DFT results

Q: What does r²SCAN+U give for iron phosphate (space group Pbca)?
A: The principal EFG component V<sub>zz</sub> at the Fe site is 2.18 ×10²¹ V/m², the electric field gradient asymmetry η at the iron nucleus is 0.88, the principal EFG component V<sub>zz</sub> at the P site is 0.83 ×10²¹ V/m² and the electric field gradient asymmetry η at the phosphorus nucleus is 0.68.

Task: estimate the r²SCAN+rVV10 result for RbNa2ScBr6 (space group R3).
Answer: principal EFG component V<sub>zz</sub> at the Rb site 2.29 ×10²¹ V/m², electric field gradient asymmetry η at the rubidium nucleus 0.00, absolute value of the nuclear quadrupole coupling constant of rubidium 7.40 MHz, highest nuclear quadrupole resonance frequency of rubidium 3.70 MHz, principal EFG component V<sub>zz</sub> at the Sc site -0.38 ×10²¹ V/m² and electric field gradient asymmetry η at the scandium nucleus 0.00

Task: estimate the DFT (r2SCAN) result for the manganese palladium platinum arsenide MnPd<sub>4</sub>PtAs (space group P4/mmm).
Answer: principal EFG component V<sub>zz</sub> at the Mn site 0.47 ×10²¹ V/m², electric field gradient asymmetry η at the manganese nucleus 0.00, absolute value of the nuclear quadrupole coupling constant of manganese 3.73 MHz, highest nuclear quadrupole resonance frequency of manganese 1.12 MHz, principal EFG component V<sub>zz</sub> at the As site 2.00 ×10²¹ V/m² and electric field gradient asymmetry η at the arsenic nucleus 0.00

Q: What does r²SCAN+U+rVV10 give for the thallium copper manganese chloride TlCuMnCl<sub>6</sub> (space group C2)?
A: The principal EFG component V<sub>zz</sub> at the Tl site is -8.04 ×10²¹ V/m², the electric field gradient asymmetry η at the thallium nucleus is 0.53, the principal EFG component V<sub>zz</sub> at the Cu site is -15.2 ×10²¹ V/m², the electric field gradient asymmetry η at the copper nucleus is 0.02, the absolute value of the nuclear quadrupole coupling constant of copper is 80.6 MHz and the highest nuclear quadrupole resonance frequency of copper is 40.3 MHz.

Task: estimate the DFT (r2SCAN) result for LiBiMgO4 (space group Imma).
Answer: principal EFG component V<sub>zz</sub> at the Li site -0.026 ×10²¹ V/m², electric field gradient asymmetry η at the lithium nucleus 0.16, absolute value of the nuclear quadrupole coupling constant of lithium 0.025 MHz, highest nuclear quadrupole resonance frequency of lithium 0.012 MHz, principal EFG component V<sub>zz</sub> at the Bi site -42.0 ×10²¹ V/m² and electric field gradient asymmetry η at the bismuth nucleus 0.54

Q: What does DFT (r2SCAN) give for the hafnium nickel boride HfNi<sub>2</sub>B<sub>2</sub> (space group I4/mmm)?
A: The principal EFG component V<sub>zz</sub> at the Hf site is -0.75 ×10²¹ V/m², the electric field gradient asymmetry η at the hafnium nucleus is 0.00, the absolute value of the nuclear quadrupole coupling constant of hafnium is 61.0 MHz, the highest nuclear quadrupole resonance frequency of hafnium is 13.1 MHz, the principal EFG component V<sub>zz</sub> at the Ni site is 0.53 ×10²¹ V/m² and the electric field gradient asymmetry η at the nickel nucleus is 0.00.

Q: What does r²SCAN+rVV10 give for C<sub>12</sub>H<sub>16</sub>Br<sub>2</sub>MnN<sub>8</sub> (space group C2/c)?
A: The principal EFG component V<sub>zz</sub> at the Mn site is 6.26 ×10²¹ V/m², the electric field gradient asymmetry η at the manganese nucleus is 0.10, the absolute value of the nuclear quadrupole coupling constant of manganese is 50.0 MHz, the highest nuclear quadrupole resonance frequency of manganese is 15.0 MHz, the principal EFG component V<sub>zz</sub> at the Br site is 8.12 ×10²¹ V/m² and the electric field gradient asymmetry η at the bromine nucleus is 0.30.

Task: estimate the DFT (r2SCAN) result for Ba(XeF<sub>2</sub>)<sub>5</sub>(AsF<sub>6</sub>)<sub>2</sub> (space group Fmmm).
Answer: principal EFG component V<sub>zz</sub> at the Ba site -4.60 ×10²¹ V/m², electric field gradient asymmetry η at the barium nucleus 0.20, absolute value of the nuclear quadrupole coupling constant of barium 26.3 MHz, highest nuclear quadrupole resonance frequency of barium 13.2 MHz, principal EFG component V<sub>zz</sub> at the As site 2.84 ×10²¹ V/m² and electric field gradient asymmetry η at the arsenic nucleus 0.06

Q: What does r²SCAN+rVV10 give for RbNiNpS3 (space group P21/m)?
A: The principal EFG component V<sub>zz</sub> at the Rb site is -2.88 ×10²¹ V/m², the electric field gradient asymmetry η at the rubidium nucleus is 0.48, the absolute value of the nuclear quadrupole coupling constant of rubidium is 9.30 MHz, the highest nuclear quadrupole resonance frequency of rubidium is 4.83 MHz, the principal EFG component V<sub>zz</sub> at the Ni site is -5.06 ×10²¹ V/m² and the electric field gradient asymmetry η at the nickel nucleus is 0.48.

Q: What does r²SCAN+rVV10 give for PbSnGeCl6 (space group P42nm)?
A: The principal EFG component V<sub>zz</sub> at the Pb site is 6.28 ×10²¹ V/m², the electric field gradient asymmetry η at the lead nucleus is 0.59, the principal EFG component V<sub>zz</sub> at the Sn site is 2.17 ×10²¹ V/m², the electric field gradient asymmetry η at the tin nucleus is 0.85, the principal EFG component V<sub>zz</sub> at the Ge site is 1.23 ×10²¹ V/m² and the electric field gradient asymmetry η at the germanium nucleus is 0.43.

Q: What does DFT (r2SCAN) give for Ca3Zn2In (space group P4/mmm)?
A: The principal EFG component V<sub>zz</sub> at the Zn site is 1.49 ×10²¹ V/m², the electric field gradient asymmetry η at the zinc nucleus is 0.00, the absolute value of the nuclear quadrupole coupling constant of zinc is 4.40 MHz, the highest nuclear quadrupole resonance frequency of zinc is 1.32 MHz, the principal EFG component V<sub>zz</sub> at the In site is -6.84 ×10²¹ V/m² and the electric field gradient asymmetry η at the indium nucleus is 0.00.

Q: What does DFT (r2SCAN) give for intermetallic CuAu<sub>4</sub>Zn<sub>4</sub> (space group I4/mmm)?
A: The principal EFG component V<sub>zz</sub> at the Cu site is 2.99 ×10²¹ V/m², the electric field gradient asymmetry η at the copper nucleus is 0.00, the absolute value of the nuclear quadrupole coupling constant of copper is 15.9 MHz, the highest nuclear quadrupole resonance frequency of copper is 7.94 MHz, the principal EFG component V<sub>zz</sub> at the Zn site is 2.37 ×10²¹ V/m² and the electric field gradient asymmetry η at the zinc nucleus is 0.12.

Task: estimate the r²SCAN+U result for the strontium tungsten oxide SrW<sub>4</sub>O<sub>12</sub> (space group Im-3m).
Answer: principal EFG component V<sub>zz</sub> at the Sr site 0.00 ×10²¹ V/m², principal EFG component V<sub>zz</sub> at the W site -7.15 ×10²¹ V/m², electric field gradient asymmetry η at the tungsten nucleus 0.00, principal EFG component V<sub>zz</sub> at the O site 3.47 ×10²¹ V/m², electric field gradient asymmetry η at the oxygen nucleus 0.39 and absolute value of the nuclear quadrupole coupling constant of oxygen 2.15 MHz

Q: What does DFT (r2SCAN) give for the sodium cadmium germanide NaCdGe (space group Imm2)?
A: The principal EFG component V<sub>zz</sub> at the Cd site is 18.5 ×10²¹ V/m², the electric field gradient asymmetry η at the cadmium nucleus is 0.03, the principal EFG component V<sub>zz</sub> at the Ge site is 6.38 ×10²¹ V/m², the electric field gradient asymmetry η at the germanium nucleus is 0.06, the absolute value of the nuclear quadrupole coupling constant of germanium is 30.2 MHz and the highest nuclear quadrupole resonance frequency of germanium is 5.04 MHz.

Task: estimate the r²SCAN+rVV10 result for Ba2Se3S (space group P1).
Answer: principal EFG component V<sub>zz</sub> at the S site 26.1 ×10²¹ V/m², electric field gradient asymmetry η at the sulfur nucleus 0.10, absolute value of the nuclear quadrupole coupling constant of sulfur 43.9 MHz and highest nuclear quadrupole resonance frequency of sulfur 22.0 MHz

Task: estimate the DFT (r2SCAN) result for SrCaCl<sub>2</sub>F<sub>2</sub> (space group P4/nmm).
Answer: principal EFG component V<sub>zz</sub> at the Sr site 0.82 ×10²¹ V/m², electric field gradient asymmetry η at the strontium nucleus 0.00, absolute value of the nuclear quadrupole coupling constant of strontium 6.07 MHz, highest nuclear quadrupole resonance frequency of strontium 1.01 MHz, principal EFG component V<sub>zz</sub> at the Ca site 0.43 ×10²¹ V/m² and electric field gradient asymmetry η at the calcium nucleus 0.00

Task: estimate the DFT (r2SCAN) result for Li<sub>4</sub>CdGe<sub>2</sub>S<sub>7</sub> (space group Cc).
Answer: principal EFG component V<sub>zz</sub> at the Cd site 3.09 ×10²¹ V/m² and electric field gradient asymmetry η at the cadmium nucleus 0.36

Task: estimate the DFT (r2SCAN) result for Cu2ZnSiSe3S (space group Cm).
Answer: principal EFG component V<sub>zz</sub> at the Cu site -1.95 ×10²¹ V/m², electric field gradient asymmetry η at the copper nucleus 0.61, absolute value of the nuclear quadrupole coupling constant of copper 10.4 MHz, highest nuclear quadrupole resonance frequency of copper 5.50 MHz, principal EFG component V<sub>zz</sub> at the Zn site 2.77 ×10²¹ V/m² and electric field gradient asymmetry η at the zinc nucleus 0.01

Q: What does DFT (r2SCAN) give for the scandium iron silicide Sc<sub>2</sub>Fe<sub>3</sub>Si (space group P6<sub>3</sub>/mmc)?
A: The principal EFG component V<sub>zz</sub> at the Sc site is -0.94 ×10²¹ V/m², the electric field gradient asymmetry η at the scandium nucleus is 0.00, the absolute value of the nuclear quadrupole coupling constant of scandium is 4.99 MHz, the highest nuclear quadrupole resonance frequency of scandium is 1.07 MHz, the principal EFG component V<sub>zz</sub> at the Fe site is -6.17 ×10²¹ V/m² and the electric field gradient asymmetry η at the iron nucleus is 0.04.

Task: estimate the DFT (r2SCAN) result for intermetallic Sc<sub>2</sub>VPt<sub>9</sub> (space group P4/mmm).
Answer: principal EFG component V<sub>zz</sub> at the Sc site 0.14 ×10²¹ V/m², electric field gradient asymmetry η at the scandium nucleus 0.00, absolute value of the nuclear quadrupole coupling constant of scandium 0.730 MHz, highest nuclear quadrupole resonance frequency of scandium 0.157 MHz, principal EFG component V<sub>zz</sub> at the V site -3.13 ×10²¹ V/m² and electric field gradient asymmetry η at the vanadium nucleus 0.00

Task: estimate the DFT (r2SCAN) result for BaCu<sub>2</sub>P<sub>2</sub>S<sub>6</sub> (space group P-1).
Answer: principal EFG component V<sub>zz</sub> at the Ba site -9.65 ×10²¹ V/m², electric field gradient asymmetry η at the barium nucleus 0.64, absolute value of the nuclear quadrupole coupling constant of barium 55.1 MHz, highest nuclear quadrupole resonance frequency of barium 29.4 MHz, principal EFG component V<sub>zz</sub> at the Cu site 2.80 ×10²¹ V/m² and electric field gradient asymmetry η at the copper nucleus 0.59

Task: estimate the DFT (r2SCAN) result for Sr<sub>2</sub>CaSiO (space group P4/mmm).
Answer: principal EFG component V<sub>zz</sub> at the Sr site -6.91 ×10²¹ V/m², electric field gradient asymmetry η at the strontium nucleus 0.03, absolute value of the nuclear quadrupole coupling constant of strontium 51.0 MHz, highest nuclear quadrupole resonance frequency of strontium 8.50 MHz, principal EFG component V<sub>zz</sub> at the Ca site -4.82 ×10²¹ V/m² and electric field gradient asymmetry η at the calcium nucleus 0.00

Task: estimate the r²SCAN+U result for the rubidium iron chromium fluoride Rb<sub>2</sub>FeCrF<sub>6</sub> (space group I4/mmm).
Answer: principal EFG component V<sub>zz</sub> at the Cr site -4.04 ×10²¹ V/m², electric field gradient asymmetry η at the chromium nucleus 0.00, absolute value of the nuclear quadrupole coupling constant of chromium 14.6 MHz and highest nuclear quadrupole resonance frequency of chromium 7.32 MHz

Q: What does DFT (r2SCAN) give for La3RhGa2 (space group Pnma)?
A: The principal EFG component V<sub>zz</sub> at the Rh site is -15.5 ×10²¹ V/m² and the electric field gradient asymmetry η at the rhodium nucleus is 0.76.

Task: estimate the r²SCAN+U result for LuCo<sub>2</sub>CmO<sub>6</sub> (space group Pmc2<sub>1</sub>).
Answer: principal EFG component V<sub>zz</sub> at the Lu site -14.6 ×10²¹ V/m², electric field gradient asymmetry η at the lutetium nucleus 0.13, absolute value of the nuclear quadrupole coupling constant of lutetium 1229 MHz, highest nuclear quadrupole resonance frequency of lutetium 263 MHz, principal EFG component V<sub>zz</sub> at the Co site -1.65 ×10²¹ V/m² and electric field gradient asymmetry η at the cobalt nucleus 0.85

Q: What does r²SCAN+rVV10 give for HfNbSe4 (space group P2/m)?
A: The principal EFG component V<sub>zz</sub> at the Hf site is -11.3 ×10²¹ V/m², the electric field gradient asymmetry η at the hafnium nucleus is 0.32, the absolute value of the nuclear quadrupole coupling constant of hafnium is 922 MHz, the highest nuclear quadrupole resonance frequency of hafnium is 195 MHz, the principal EFG component V<sub>zz</sub> at the Nb site is -5.74 ×10²¹ V/m² and the electric field gradient asymmetry η at the niobium nucleus is 0.32.

Task: estimate the r²SCAN+rVV10 result for RbAg<sub>2</sub>ICl<sub>6</sub> (space group P1).
Answer: principal EFG component V<sub>zz</sub> at the Rb site -3.54 ×10²¹ V/m², electric field gradient asymmetry η at the rubidium nucleus 0.37, absolute value of the nuclear quadrupole coupling constant of rubidium 11.4 MHz, highest nuclear quadrupole resonance frequency of rubidium 5.85 MHz, principal EFG component V<sub>zz</sub> at the I site -168 ×10²¹ V/m² and electric field gradient asymmetry η at the iodine nucleus 0.04

Q: What does DFT (r2SCAN) give for Na2Zn(SO4)2·4H2O (space group P21/c)?
A: The principal EFG component V<sub>zz</sub> at the Na site is -0.61 ×10²¹ V/m², the electric field gradient asymmetry η at the sodium nucleus is 0.20, the absolute value of the nuclear quadrupole coupling constant of sodium is 1.53 MHz, the highest nuclear quadrupole resonance frequency of sodium is 0.770 MHz, the principal EFG component V<sub>zz</sub> at the Zn site is -2.64 ×10²¹ V/m² and the electric field gradient asymmetry η at the zinc nucleus is 0.37.

Q: What does DFT (r2SCAN) give for BaCa2Bi2O7 (space group I4/mmm)?
A: The principal EFG component V<sub>zz</sub> at the Ba site is -3.85 ×10²¹ V/m², the electric field gradient asymmetry η at the barium nucleus is 0.00, the absolute value of the nuclear quadrupole coupling constant of barium is 22.0 MHz, the highest nuclear quadrupole resonance frequency of barium is 11.0 MHz, the principal EFG component V<sub>zz</sub> at the Ca site is 3.73 ×10²¹ V/m² and the electric field gradient asymmetry η at the calcium nucleus is 0.00.

Q: What does r²SCAN+U give for TlFe(SO<sub>4</sub>)<sub>2</sub> (space group R-3)?
A: The principal EFG component V<sub>zz</sub> at the Tl site is 7.90 ×10²¹ V/m², the electric field gradient asymmetry η at the thallium nucleus is 0.00, the principal EFG component V<sub>zz</sub> at the Fe site is -0.27 ×10²¹ V/m², the electric field gradient asymmetry η at the iron nucleus is 0.24, the principal EFG component V<sub>zz</sub> at the S site is -2.77 ×10²¹ V/m² and the electric field gradient asymmetry η at the sulfur nucleus is 0.00.

Task: estimate the r²SCAN+rVV10 result for NaUO<sub>3</sub>Cl (space group P2<sub>1</sub>/m).
Answer: principal EFG component V<sub>zz</sub> at the Cl site -4.79 ×10²¹ V/m², electric field gradient asymmetry η at the chlorine nucleus 0.28, absolute value of the nuclear quadrupole coupling constant of chlorine 9.46 MHz and highest nuclear quadrupole resonance frequency of chlorine 4.79 MHz

Q: What does r²SCAN+rVV10 give for aluminum oxyfluoride (space group Pmmn)?
A: The principal EFG component V<sub>zz</sub> at the Al site is -1.87 ×10²¹ V/m², the electric field gradient asymmetry η at the aluminum nucleus is 0.76, the absolute value of the nuclear quadrupole coupling constant of aluminum is 6.63 MHz, the highest nuclear quadrupole resonance frequency of aluminum is 1.82 MHz, the principal EFG component V<sub>zz</sub> at the O site is 2.22 ×10²¹ V/m² and the electric field gradient asymmetry η at the oxygen nucleus is 0.09.